DFT results

La₃Pt₂Al₄ (C2/m) was studied in r2SCAN meta-GGA, where its mean La Bader volume equals 24.2 Å^3, its mean Pt Bader volume equals 36.2 Å^3 and its mean Al Bader volume equals 17.1 Å^3.